Calculated properties

Compound	Symmetry	System	Functional	Remark	Result
NaLi3(NH2)4	I-4	electrons	r2SCAN+SOC	-	S (900 K, doping 1e+18 cm⁻³) -562 uV/K; S (900 K, doping 1e+19 cm⁻³) -365 uV/K; S (900 K, doping 1e+20 cm⁻³) -179 uV/K
CdZnSe2	I-42d	CB electrons	r2SCAN+SOC	-	S (900 K, doping 1e+18 cm⁻³) -365 uV/K; S (900 K, doping 1e+19 cm⁻³) -182 uV/K; S (900 K, doping 1e+20 cm⁻³) -63 uV/K
scheelite strontium tungsten oxide	-	CB electrons	HSE06+SOC	-	S (900 K, doping 1e+18 cm⁻³) -819 uV/K; S (900 K, doping 1e+19 cm⁻³) -620 uV/K; S (900 K, doping 1e+20 cm⁻³) -422 uV/K; S (900 K, doping 1e+21 cm⁻³) -228 uV/K
SnSi2O6	C2/c	CB electrons	r2SCAN+SOC	-	S (900 K, doping 1e+18 cm⁻³) -548 uV/K; S (900 K, doping 1e+19 cm⁻³) -351 uV/K; S (900 K, doping 1e+20 cm⁻³) -168 uV/K
anticotunnite sodium monosulfide	-	positive charge carriers (holes)	r2SCAN+SOC	-	S (900 K, doping 1e+18 cm⁻³) 843 uV/K; S (900 K, doping 1e+19 cm⁻³) 645 uV/K; S (900 K, doping 1e+20 cm⁻³) 447 uV/K; S (900 K, doping 1e+21 cm⁻³) 256 uV/K
barium gallate	Cmc2_1	positive charge carriers (holes)	HSE06+SOC	The holes are so heavy that they may hop rather than move in bands, which the calculation assumes	S (900 K, doping 1e+18 cm⁻³) 872 uV/K; S (900 K, doping 1e+19 cm⁻³) 674 uV/K; S (900 K, doping 1e+20 cm⁻³) 476 uV/K; S (900 K, doping 1e+21 cm⁻³) 278 uV/K
SnTeSe4	C2/m	CB electrons	HSE06+SOC	-	S (900 K, doping 1e+18 cm⁻³) -112 uV/K; S (900 K, doping 1e+19 cm⁻³) -287 uV/K; S (900 K, doping 1e+20 cm⁻³) -236 uV/K; S (900 K, doping 1e+21 cm⁻³) -84 uV/K
hafnium zirconate	P2_1/c	CB electrons	r2SCAN+SOC	-	S (900 K, doping 1e+18 cm⁻³) -824 uV/K; S (900 K, doping 1e+19 cm⁻³) -626 uV/K; S (900 K, doping 1e+20 cm⁻³) -429 uV/K; S (900 K, doping 1e+21 cm⁻³) -240 uV/K
pyrochlore Sn2Ta2O7	-	CB electrons	r2SCAN+SOC	-	S (900 K, doping 1e+18 cm⁻³) -800 uV/K; S (900 K, doping 1e+19 cm⁻³) -606 uV/K; S (900 K, doping 1e+20 cm⁻³) -408 uV/K; S (900 K, doping 1e+21 cm⁻³) -213 uV/K
zinc monoxide	P6_3mc	CB electrons	r2SCAN+SOC	-	S (900 K, doping 1e+18 cm⁻³) -434 uV/K; S (900 K, doping 1e+19 cm⁻³) -246 uV/K; S (900 K, doping 1e+20 cm⁻³) -98 uV/K
pyrite-type OsS2	Pa-3	electrons	r2SCAN+SOC	The undoped crystal's own electrons and holes change the coefficient by 10 μV/K or more up to 10¹⁹ per cm³ at 300 K, up to 10¹⁹ at 600 K and up to 10²⁰ at 900 K, and the second set's often at heavier doping and lower temperature too. Those values hang on the gap, and on giving electrons and holes the same relaxation time. r2SCAN usually makes a gap too narrow. HSE06 gives these bands a gap of 0.67 eV	S (900 K, doping 1e+18 cm⁻³) -85 uV/K; S (900 K, doping 1e+19 cm⁻³) -87 uV/K; S (900 K, doping 1e+20 cm⁻³) -88 uV/K
Nb12WO33	C2	CB electrons	HSE06+SOC	-	S (900 K, doping 1e+18 cm⁻³) -646 uV/K; S (900 K, doping 1e+19 cm⁻³) -448 uV/K; S (900 K, doping 1e+20 cm⁻³) -254 uV/K; S (900 K, doping 1e+21 cm⁻³) -104 uV/K